DFT results

Q: What does MS2 give for a sheet of CdI2-type stannic selenide (1 layer)?
A: The valence band maximum below the vacuum level is 6.17 eV.